First-principles data

Within MACE-MPA-0 (machine-learned potential), antiperovskite Fe3PtN is found to have a lowest optical-branch frequency at the BZ center (negative for an imaginary mode) of 105.9 cm⁻¹.
Li2PdSb (F-43m) was studied in SCAN, where its electronic density of states near the Fermi level (within about 0.2 eV) equals 0.294 states/eV per atom and its ⟨v_F⟩ equals 8.553 10⁵ m/s.
Within GGA-PBEsol, CdHgS2 (P3m1) ((2+2) SL) is found to have a volume per atom of 25.0 Å³ per atom.
Within r²SCAN, NaAg4Br5 (I4/mmm) (+1.6% biaxial strain in the (001) plane) (remark: without LO-TO splitting) is found to have a highest optical phonon frequency at Γ of 171 cm⁻¹.
Within mBEEF, CsTlInNbTe4 (I222) is found to have a volume per atom of 42.4 Å³ per atom.
Within GGA-PBEsol, AuMgBi (P3m1) (remark: without LO-TO splitting) is found to have a highest optical phonon frequency at Γ of 226 cm⁻¹.
SiGe4C (Cm) was studied in r²SCAN, where its ⟨d_NN⟩ for Si equals 2.359 Å and its ⟨d_NN⟩ for Ge equals 2.135 Å.
Within DFT-LDA, MgCdZnS3 (P6_3mc) is found to have a volume per atom of 21.5 Å³ per atom.
Y2ZnFe3 (R-3m) was studied in HISS, where its magnetic moment equals 1.27 μ_B/atom.
Within GGA-PBEsol, CdHgSe2 (Cm) ((001) in-plane biaxial strain of +1.5%, no out-of-plane cell relaxation) is found to have a computed bandgap of 0.00 eV.
CaAgLaGa (F-43m) was studied in vdW-DF-C09, where its electronic density of states near the Fermi level (within about 0.2 eV) equals 0.666 states/eV per atom and its ⟨v_F⟩ equals 4.362 10⁵ m/s.
LaRh2B2O (I4/mmm) was studied in GGA-PBEsol, where its volume per atom equals 12.4 Å³ per atom.